Simulation summary

(100) KCO₂H surface (space group Cmcm), d_slab = 8.8 Å; HLE17; ionization potential: 8.63 eV
(100) Au1 Cl1 Fr1 I2 surface (space group I4/mmm), d_slab = 4.1 Å; HISS; ionization potential: 6.71 eV
Al2O3 (space group P21/c), (001) surface, 7.5 Å film; PBEsol; ionization potential: 6.83 eV
NaO (space group Immm), (010) surface, 12.1 Å film; HSE06; ionization potential: 4.75 eV
(100) In1 P1 surface (space group P4₂/mnm), d_slab = 10.8 Å; r2SCAN; ionization potential: 5.48 eV [experimental value: In1 P1 (F-43m): ionisation energy 5.65 eV ((100) face, cleaned and annealed surface, UV photoemission)]
(100) B1 Ga2 N3 surface (space group Imm2), d_slab = 8.8 Å; LDA; ionization potential: 5.66 eV
(100) Al2 Ga3 P3 Sb2 surface (space group Imm2), d_slab = 6.1 Å; PBEsol; ionization potential: 5.20 eV
SnTaNbO6 (space group Cm), (010) surface, 7.7 Å film; HSEsol; ionization potential: 6.93 eV